formula  symmetry  theory  total DOS at the Fermi energy calculated with SOC [per eV per atom]
Au3Ba2Ge4Zn  P-4m2, no. 115  DFT (r2SCAN)  0.38
Ni2RhTe4  Imma, no. 74  DFT (r2SCAN)  0.50
SrRh2Sb  R-3m  DFT (r2SCAN)  0.51
Ag2Au2Ba7  Imm2, no. 44  DFT (r2SCAN)  0.85